Calculated properties

According to r²SCAN on HSE06 geometries, B on Ga's site next to Cd on Ga's site in wurtzite GaN (P63mc) (charge 0, spin 1/2, about C1 symmetry, nucleus: Ga with 4 N at 1.93 to 2.03 Å, 2.03 Å from the atom with the most spin) has a quadrupole coupling eQVzz/h of ⁶⁹Ga of 19.5 MHz and a net spin on the atom (in its Voronoi cell) of -0.006 electrons.
According to HSE06, a Zn_Ga-Al_Ga pair in monoclinic Ga2O3 (charge 0, spin 1/2, on the Ga site with 4 O at a mean 1.84 Å and the Ga site with 6 O at a mean 2.00 Å, about C1 symmetry, nucleus: Ga with 4 O at 1.83 to 1.86 Å, 3.22 Å from the atom with the most spin) has a quadrupole coupling eQVzz/h of ⁶⁹Ga of 18.6 MHz, a field-gradient asymmetry η of 0.89, a net spin on the atom (in its Voronoi cell) of -0.003 electrons, a net s spin on the atom (in its PAW sphere) of -0.001 electrons, a net p spin on the atom (in its PAW sphere) of -0.002 electrons and a net d spin on the atom (in its PAW sphere) of 0.001 electrons.